Computed values

## ordered Hf0.25Zr0.75PdCuIn (#215)
GGA-PBEsol results
ΔEf: -0.5 eV atom⁻¹

## InO6SbSr2 (#14), Y_Sr, with 12.5% yttrium
r²SCAN results
a: 5.721 Å
b lattice parameter: 5.806 Å
lattice constant c: 9.924 Å
mean dopant-site bond length (CN = 8): 2.499 Å
change in average atomic volume: 0.718 %

## S6SeZn7 (#160), V_S⁰ (site 4 of 6), 42-atom supercell, referenced to the pure elements
HSE results
defect formation energy: 4.0 eV

## FeKMo2O8 (#164)
HSE12 results
maximum site-projected spin moment: 4.271 Bohr magnetons